Task: estimate the PBEsol+D3(BJ) result for C2H6Zn [P2_1/c] (at p = 1 GPa) (remark: doubtful).
Answer: direction-averaged hole mass m_h (harmonic mean) 1.734 m0

Q: What does r2SCAN+D3(BJ) give for Al1 As1 B5 N5 [P-6m2]?
A: The direction-averaged hole mass m_h (harmonic mean) is 0.092 m0 and the median optical transition energy is 3.675 eV.

Task: estimate the MGGAC result for Se3 Te2 [Cc].
Answer: direction-averaged hole mass m_h (harmonic mean) 0.970 m0

Q: What does DFT-r2SCAN give for Ag2 Ca1 O4 Sr1 [C2/c]?
A: The direction-averaged hole mass m_h (harmonic mean) is 0.800 m0 and the total-energy difference E − E(ordered P-1) is 2.015 meV/atom.

Q: What does DFT-HSE06 give for Hg3 S4 Sn1 [P-43m] (biaxially strained by +2% in the (001) plane) (remark: doubtful)?
A: The direction-averaged hole mass m_h (harmonic mean) is 1.054 m0.

Q: What does MS1 give for Br6 Cd3 Hf1 Se2 [P2_1/c] (remark: doubtful)?
A: The direction-averaged hole mass m_h (harmonic mean) is 1.354 m0.

Q: What does GLLB-SC give for Mg3Cd3S4Se2 [P3m1] (+3% biaxial strain in the (0001) plane)?
A: The direction-averaged hole mass m_h (harmonic mean) is 0.600 m0.

Q: What does DFT-PBEsol give for As2 Ba3 O1 Zn1 [P4/mmm] (remark: doubtful: the gap is so narrow that the bands may be inverted)?
A: The direction-averaged hole mass m_h (harmonic mean) is 0.244 m0.